At the PBEsol on HSE06 geometries level, tungsten substituting for hafnium in ferroelectric orthorhombic HfO2 (charge +1, spin 1/2, about C1 symmetry, nucleus: Hf with 7 O at 2.03 to 2.30 Å, 3.93 Å from the atom with the most spin) (remark: hardly checked against measurements for such a metal; the electron may be partly the host's own; the isotropic part lacks core polarization) shows a Hf-177 isotropic HFCC of 7.10 MHz and a dipolar ¹⁷⁷Hf hyperfine coupling constant T (A∥ = a_iso + 2T) of 0.67 MHz.

At the r2SCAN meta-GGA level, Ga migration by the vacancy mechanism in RuSi (space group Pm-3m) (on Ru's site, paired with a vacancy of Ru, rich limits set by the pure elements or spontaneous vacancies, ignoring other compounds) (remark: this method missed its lab check; may not be converged with the cell's size; diffusion in real samples may be far faster) shows a diffusion activation energy at the equilibrium vacancy concentration under Ru-rich conditions of 4.26 eV and a diffusion activation energy at the equilibrium vacancy concentration under Si-rich conditions of 3.99 eV.

At the r2SCAN on r2SCAN+rVV10 geometries level, a surface Mo atom (bonded to 10 Mo, and to N of the adsorbate; 0.1 Å above the adsorbate-free surface's top heavy atom) beside intact adsorbed HNEt2 on pristine molybdenum (110) substrate (θ = 0.89 nm⁻²) shows a ground-state Bader charge of Mo of 0.20 e and a q_Bader(Mo) with the core hole (hole charge included) of -0.24 e.

According to HSE06 ΔSCF, an O atom (bonded to 3 In at 2.02 to 2.05 Å; 3.1 Å from the defect's centre; 3.0 Å into the amorphous In2O3 from the interface) at an In vacancy with added 3 H (charge +2; 3.5 Å into the amorphous In2O3 from the interface) in a stack of amorphous HfO2 on an amorphous In2O3 substrate (remark: atoms' shifts narrowly missed their lab check; one small model of the interface; includes a wider rearrangement of the stack) has a ΔEB(O 1s) referenced to the average line position inside the a-In2O3 layer without the defect of -0.45 eV.

At the harmonic transition-state theory on rev-vdW-DF2 level, dissociation of adsorbed SiCl4 into SiCl3* and Cl* on Si-terminated TaSi2(10-12) bearing 6.5 CH3O per nm² (lateral cell area: 1.53 nm²) (remark: this method missed its lab check on clean surfaces' barriers; the barrier may be too high, as the path starts above the reactants' lowest state; the surface itself rearranges; the layer rearranges into a higher form than its reference, and a lower one may exist; the barrier may be too low, as DFT didn't follow the whole path; may be too fast, as any rise to the separated fragments isn't counted) shows a decadic logarithm of the forward rate coefficient in s⁻¹ at 200 °C of -0.6, a decadic logarithm of the forward rate coefficient in s⁻¹ at 300 °C of 1.9, a decadic logarithm of the forward rate coefficient in s⁻¹ at 400 °C of 3.6 and a decadic logarithm of the reactive sticking coefficient at 300 °C in the absence of blocking by the layer of -11.6.

According to r2SCAN ΔSCF on r2SCAN+rVV10 geometries, a C atom (bonded to O and Co, and to Ti of the surface; one of 2 alike) of intact adsorbed CoCp(CO)2 on bare TiN(100) (coverage 0.86 per nm²) (remark: its lab check passed, but had no case like this; partly dissociated, with a bond stretched by over 18%) has a C 1s BE (vs. EF, one-point calibration to experiment) of 286.00 eV.

According to ωB97X-D3(BJ), the transition structure for formation of SiH2ClCH3 and BH2CH3 via gas-phase ligand exchange of SiHCl(CH3)2 with BH3 (on the singlet potential energy surface) has a d(B–C) of the forming bond of 1.70 Å and a forming-bond B-C Mayer BO of 0.80.

According to DFT (PBEsol), a single Pd adatom on Zr(0001) (remark: the same calculation in r2SCAN+rVV10 missed its lab check on barriers) has an Ed (hopping, easiest direction) of 0.271 eV.

According to r2SCAN ΔSCF on r2SCAN+rVV10 geometries, a surface Ta atom (bonded to 5 O, and to N of the adsorbate; 3.7 Å below the adsorbate-free surface's top heavy atom) beside intact adsorbed pyridine on non-crystalline Ta2O5 carrying 4.7 OH per nm² of surface (θ = 0.79 nm⁻²) (remark: its lab check passed, but had no case like this; one small patch, and a learned potential made the glass; the surface is metastable, as it has a lower form; less sure for a transition metal in a compound) has a Ta 4f7/2 binding energy shift relative to the substrate peak of -0.28 eV, an initial-state component of the Ta 4f7/2 binding energy shift with respect to the substrate line of -0.22 eV and a final-state relaxation term in BE(Ta 4f7/2) − BE(substrate Ta 4f7/2) of -0.06 eV.

At the DFT-LDA level, Co at the Σ3 (112)[1-10] symmetric tilt grain boundary in fcc Cu (substituting for Cu, 6.39 solute atoms per nm²) (remark: the solute's site lies off the boundary plane) shows a cobalt solute magnetic moment of 1.37 μB.

At the LAK on r2SCAN geometries level, an O atom (bonded to 1 In and 2 Ga; to 1 In and 3 Ga without the defect; 3.33 Å from the defect) at an O vacancy holding one H (charge +1; as H on metal; the missing O was bonded to 1 In and 2 Ga; nearest metals Ga at 1.8 Å, Ga at 1.9 Å, In at 2.1 Å, Ga at 3.0 Å and Ga at 3.3 Å) in amorphous indium gallium oxide with an atomic In:Ga ratio of 1:2 (remark: such values missed their lab check; a learned potential made the glass) shows a ¹⁷O quadrupolar coupling constant C_Q of 2.82 MHz.

According to PBE0-D3(BJ)/SMD//B3LYP-D4 with no outer waters, the aqueous conversion of [V(C4H4O6)(H2O)4]⁺ (octahedral, triplet, ligand bound by 1 alcohol O and 1 carboxyl O, protonated at alcohol O and carboxyl O) to [V(C4H4O6)(H2O)3]⁺ (octahedral, triplet, ligand bound by 1 alcohol OH and 2 carboxyl O, protonated at alcohol O and coordinated alcohol O) (balanced by liquid water; ligand, in any protonation state: L-tartrate) (remark: not checked against measurements) has a Gibbs energy change under standard-state conditions at 25 °C of 12.4 kJ mol⁻¹.

According to r2SCAN meta-GGA, the indium vacancy adjacent to hafnium substituting for indium in InP (indium phosphide) (in the lowest-energy configuration along its migration path) (remark: this method missed its lab check) has a relaxation volume of the defect with charge -2, electron chemical potential at the VBM of -19.2 Å³ and a defect relaxation volume in charge state -2 at EF = E_CBM of -46.5 Å³.

According to ωB97X-D3(BJ), the exit-channel complex of the gas-phase GaF3 + GeH4 → GaHF2 + GeH3F ligand exchange (2S+1 = 1) has a Ge-F internuclear distance for the bond formed in going from reactants to products of 1.83 Å and a Mayer bond order of the new Ge–F bond made by the reaction of 0.67.

According to rev-vdW-DF2, an ordered monolayer of the aminosilane C10H17NSi (O-H* + R-SiMe2(NMe2) → O-SiMe2R* + HNMe2, R = phenyl) on hydroxylated wurtzite ZnO(0001), with 5.6 bridging OH per nm² (packing density 2.22 molecules/nm², 2 per supercell) (remark: this kind of calculation missed its lab check; the polar slab has an unscreened field) has a ML thickness (top atom of uncoated substrate to top atom of film, leaving out H) of 4.8 Å.

According to HSE06 hybrid DFT, an N atom (bonded to 4 Ga at 1.91 to 1.99 Å; 2.3 Å from the defect's centre; 1.6 Å into the GaN from the interface at the Ga face (0001) of GaN) at interstitial H (charge -1; 2.9 Å into the GaN from the interface at the Ga face (0001) of GaN) in a stack of pseudomorphic Al0.25Ga0.75N/GaN(0001) (remark: one small model of the interface; the alloy is an ordered stand-in) has an IAO partial charge on N in the ground state of -0.85 e.

According to HISS, Mg on Si's site next to interstitial H in 4H-SiC (space group P63mc) (on the quasi-cubic site of Si, net spin 2 μB at charge +1 and 1 μB at charge 0, in a metastable form at charge +1) (remark: such values missed their lab check) has an energy released on relaxing charge state +1 from the equilibrium geometry of charge state 0 to its own of 0.37 eV, a Huang–Rhys factor for lattice relaxation after the charge-state change 0 → +1, evaluated in charge state +1 of 6.0, an accepting-mode phonon energy ħΩ for charge state +1, along the +1/0 configuration coordinate of 53 meV, an energy released on relaxing charge state 0 from the equilibrium geometry of charge state +1 to its own of 0.44 eV, a Huang–Rhys factor for lattice relaxation after the charge-state change +1 → 0, evaluated in charge state 0 of 6.8 and an accepting-mode phonon energy ħΩ for charge state 0, along the +1/0 configuration coordinate of 57 meV.

According to rev-vdW-DF2, P loss from adsorbed Mo(NH3)P(PF3) to give Mo(NH3)(PF3)* and P* on β-Mo2N(001) with Mo/N termination has a TS Mo···P distance (bond cleavage) of 3.13 Å, an abs(ν_imag) at the TS, rigid slab of 21 1/cm, a net Bader charge of the adsorbate at the transition state of -0.74 e and an E_ZPE(TS) − E_ZPE(IS) of -0.01 eV.

At the PBEsol on r2SCAN geometries level, Sn_i in amorphous HfO2 (averaged over the lowest-energy site in each cell) (remark: not checked against measurements; a learned potential made the glass) shows a (4+/2+) charge transition level above the VBM of 1.21 eV and a (2+/0) charge transition level above the VBM of 2.75 eV.

According to r2SCAN on r2SCAN+rVV10 geometries, the reaction Zn-O + H2 → Zn-H + H-O of one molecule with one Zn-O bond in amorphous-phase ZnSnO3 (lowest value found among bonds of this type) (remark: barely checked against measurements; a learned potential made the glass; probably about 0.2 eV too low, to judge by coupled cluster on molecules; the search is unsure in glasses with a metal; reducing the cations instead may be far more favourable; the molecule may have easier ways to react; includes a lasting rearrangement of the glass) has a barrier height ΔE‡ relative to the infinitely separated molecule and glass of 0.89 eV.

At the HSE06 hybrid DFT level, the oxygen vacancy adjacent to germanium substituting for yttrium in cubic Y2O3 (charge 0, spin 1/2, on the Y site with 6 O at a mean 2.28 Å, about C1 symmetry, nucleus: O with 4 Y at 2.21 to 2.35 Å, 3.86 Å from the atom with the most spin) (remark: this charge is never the stable one; the sign means little, as η is near 1) shows a ¹⁷O CQ of 0.79 MHz and a η_EFG of 0.92.

At the LC-ωPBE-D3(BJ)/SMD//B3LYP-D4 level, the aqueous cleavage of the Ge-Ge bond of GeH(GeH3)2-GeH3 (a cluster model of germanium) by F⁻ with NH4⁺ (extra explicit H2O: 3, etchant: 1 mol/L, preassociated, pathway: direct, no adduct) (remark: this method missed its lab check) shows a Gibbs free energy of the reactant complex relative to the separated reactants at 25 °C of 21.0 kJ mol⁻¹, a Gibbs free energy change from the separated reactants to the bond-cleaved intermediate bearing a new group on the central atom at 25 °C of 166.6 kJ mol⁻¹, a free energy of the Ge–O bond-forming/H-transfer transition state TS2 at 25 °C relative to the reactants at infinite separation of 170.7 kJ mol⁻¹ and a free energy of the product complex with respect to the isolated reactants at 25 °C of 76.3 kJ mol⁻¹.

According to LC-ωPBE-D3(BJ)/SMD//B3LYP-D4 with no outer waters, the aqueous conversion of [Co(NO3)3(H2O)3]⁻ (octahedral, quartet, ligand bound by 3 O) to [Co(NO3)3(H2O)2]⁻ (capped trigonal prismatic, quartet, ligand bound by 5 O) (balanced by liquid water; ligand, in any protonation state: nitrate) (remark: not checked against measurements) has a Gibbs energy change under standard-state conditions at 25 °C of -2.0 kJ mol⁻¹.

At the PBEsol on r2SCAN+rVV10 geometries level, perovskite BaZrO3 with 2 Y substituting for Zr and 1 O vacancy per 8 formula units (lowest-energy configuration found, zero stress, Pmm2, pseudocubic axes a ≤ b ≤ c) (remark: not checked against measurements) shows a mean Born effective charge Z*aa of Ba of 2.77 e, an average Z*bb(Ba) of 2.63 e, a mean Born effective charge Z*cc of Ba of 2.73 e, a mean Born effective charge Z*aa of Zr of 6.02 e, an average Z*bb(Zr) of 5.78 e and a mean Born effective charge Z*cc of Zr of 5.77 e.

At the rev-vdW-DF2 level, C–H bond cleavage in adsorbed cyclopentadiene to give adsorbed Cp and H on Si/Ti-terminated Ti5Si3(0001) (remark: not checked against measurements; the program warned about an electronic state) shows a reaction energy with each species adsorbed separately of -1.38 eV.

According to DFT (PBEsol), monoclinic (P21/c) Hf0.75Zr0.25O2 with Mg on 6.25% of the cation sites and compensating vacancies on 3.12% of the O sites (stress-free, one quasi-random Hf23Zr7Mg2O62 cell) (remark: not checked against measurements) has a minimum pseudocubic lattice parameter of 5.113 Å, a bpc (apc ≤ bpc ≤ cpc) of 5.154 Å and a largest of the three pseudocubic cell lengths of 5.279 Å.

According to ωB97M-V//ωB97X-D3(BJ), gas-phase dissociative electron capture by SeH(hmds) giving SeH⁻ and a neutral hmds radical (hmds: bis(trimethylsilyl)amido) (remark: not checked against measurements) has a thermochemical threshold Eth(0 K) of 0.45 eV.

At the HSE06 on r2SCAN geometries level, a Zn atom (bonded to 4 O; to 5 O without the defect; 2.21 Å from the defect) at an O vacancy holding two H (charge 0; as two H on metals; the missing O was bonded to 1 Ga and 3 Zn; nearest metals Ga at 1.6 Å, Zn at 2.1 Å, Zn at 2.2 Å, Zn at 3.0 Å and Zn at 3.5 Å) in amorphous gallium zinc oxide with an atomic Ga:Zn ratio of 1:5 (remark: such values missed their lab check; a learned potential made the glass; includes a lasting rearrangement of the glass) shows a ⁶⁷Zn quadrupole coupling constant (C_Q) of -38.6 MHz.

At the r2SCAN ΔSCF on r2SCAN+rVV10 geometries level, a surface N atom (bonded to 2 Si, and to Ga of the adsorbate; level with the adsorbate-free surface's top heavy atom; one of 2 alike) beside reacted GaMe3 (split into CH3Ga (on N) and 2 × CH3 (on Si)) on clean β-Si3N4(10-10) surface (θ = 0.76 nm⁻²) (remark: its lab check passed, but had no case like this; other products may be lower) shows a N 1s core ionization energy (relative to the vacuum level of the surface with no adsorbate, calibrated using one experimental peak) of 402.67 eV, a N 1s binding energy shift relative to the substrate peak of -0.84 eV, an initial-state component of the N 1s binding energy shift with respect to the substrate line of -0.76 eV and a final-state relaxation term in BE(N 1s) − BE(substrate N 1s) of -0.08 eV.

At the r2SCAN meta-GGA level, an O atom (bonded to 3 In and 1 Ga; 3.43 Å from the defect) at interstitial H (charge -1; as a hydroxyl; nearest metals In at 2.5 Å, In at 2.5 Å, In at 2.8 Å, In at 3.0 Å and In at 3.3 Å) in amorphous In-Ga oxide (In:Ga = 3:1) (remark: not checked against measurements; a learned potential made the glass; it may ionize in a larger cell; metals trap two of the electrons, and in HSE06 such forms are almost never as stable as charge +1; includes a lasting rearrangement of the glass; without the cell's charged background, about 0.2 eV higher per unit of positive charge; with the core hole its sign may differ) shows an initial-state O 1s core-level binding energy shift relative to the O average in the defect-free film of 0.14 eV and an initial-state oxygen 1s core-electron binding energy minus that of the same atom without the defect of -0.29 eV.

According to r2SCAN on HSE06 geometries, yttrium substituting for germanium in argutite (GeO2) (charge +1, spin 1, about C2v symmetry, nucleus: O with 3 Ge at 1.87 to 1.92 Å, 2.55 Å from the atom with the most spin, mean of 4 alike) (remark: in a test radical the isotropic part was over 25% off the all-electron value) has an isotropic hyperfine interaction with the oxygen-17 nucleus of -2.45 MHz and an axial component of the ¹⁷O hyperfine tensor, (A∥ − A_iso)/2 of -4.01 MHz.

At the r2SCAN meta-GGA level, carbon substituting for zinc in ZnTe (zinc telluride) (zero net charge) shows a C off-centering distance d_off of 0.00 Å.